Calculated properties

1. BaCuAuSn2 (I-4m2): r2SCAN meta-GGA free-carrier plasma energy without interband screening 5.05 eV, lowest bare plasma energy over all polarisations 4.90 eV, first (lowest) plasmon energy 11.63 eV, solar absorptance αs (opaque) 45 %, daylight transmission at 10 nm thickness 26 %, width of the hyperbolic frequency range 0.00 eV
2. Ba₂Ni₂Ir (R-3m): r2SCAN+rVV10 free-carrier plasma energy without interband screening 3.04 eV, lowest bare plasma energy over all polarisations 1.49 eV, first (lowest) plasmon energy 6.81 eV, solar absorptance αs (opaque) 50 %, daylight transmission at 10 nm thickness 37 %, width of the hyperbolic frequency range 0.07 eV
3. La₅Ru₃Ge₂ (I2₁3): r2SCAN meta-GGA free-carrier plasma energy without interband screening 1.70 eV, first (lowest) plasmon energy 11.51 eV, solar absorptance αs (opaque) 45 %, daylight transmission at 10 nm thickness 19 %, average imaginary part of the interband relative permittivity (800–2500 nm) 33
4. Y₆Ru₅Pd (Immm): r2SCAN meta-GGA free-carrier plasma energy without interband screening 5.27 eV, lowest bare plasma energy over all polarisations 4.89 eV, first (lowest) plasmon energy 11.40 eV, localised surface plasmon Q factor (−ε1/ε2) for 633 nm light 0.27, solar absorptance αs (opaque) 41 %, daylight transmission at 10 nm thickness 39 %
5. Ni₆CuB₂ (Immm): r2SCAN meta-GGA free-carrier plasma energy without interband screening 3.06 eV, lowest bare plasma energy over all polarisations 2.55 eV, first (lowest) plasmon energy 16.37 eV, localised surface plasmon Q factor (−ε1/ε2) for 633 nm light 0.39, solar absorptance αs (opaque) 34 %, daylight transmission at 10 nm thickness 22 %
6. Ta3Cu (Cmmm): r2SCAN meta-GGA free-carrier plasma energy without interband screening 5.85 eV, lowest bare plasma energy over all polarisations 4.86 eV, first (lowest) plasmon energy 20.92 eV, localised surface plasmon Q factor (−ε1/ε2) for 633 nm light 0.70, solar absorptance αs (opaque) 33 %, daylight transmission at 10 nm thickness 30 %
7. Sr₂Pt₆BP (R-3m): r2SCAN meta-GGA free-carrier plasma energy without interband screening 3.24 eV, first (lowest) plasmon energy 12.39 eV, localised surface plasmon Q factor (−ε1/ε2) for 633 nm light 0.18, solar absorptance αs (opaque) 41 %, daylight transmission at 10 nm thickness 28 %, width of the hyperbolic frequency range 0.00 eV
8. Sc₄AgAl₁₂ (Im-3m): r2SCAN meta-GGA free-carrier plasma energy without interband screening 3.35 eV, first (lowest) plasmon energy 14.93 eV, localised surface plasmon Q factor (−ε1/ε2) for 633 nm light 0.19, solar absorptance αs (opaque) 37 %, daylight transmission at 10 nm thickness 18 %, average imaginary part of the interband relative permittivity (800–2500 nm) 44